Computed values

At the RPBE on rescaled r²SCAN geometries level, cleavage through a sheet of V on Ir sites in the (111) plane of Ir in Fm-3m (3.91 V per nm² or 1 per 4 primitive cells of the plane, neutral cell, cut between atomic planes 2.22 Å apart) (remark: not checked against measurements; may be of another magnetic state) shows a W_sep(with V) − W_sep(pure) per V atom for rigid cleavage of 0.69 eV, a maximum traction under rigid separation (estimated at the r2SCAN peak-traction opening) of 39.0 GPa and a relative change in cohesive strength vs. the pure crystal (estimated at the r2SCAN peak-stress separation) of 4.5 %.